formula, case, method, aluminum-27 nuclear quadrupole coupling eQV_zz/h [MHz], net unpaired spin inside the atomic Voronoi polyhedron [electrons]
AlN, "defect pair of Si substituting for Al and the Al vacancy (SiAl–VAl), charge 0, spin 1, about C1 symmetry, nucleus: Al with 4 N at 1.87 to 1.90 Å, 1.87 Å from the atom with the most spin", r²SCAN on HSE06 geometries, 2.93, -0.002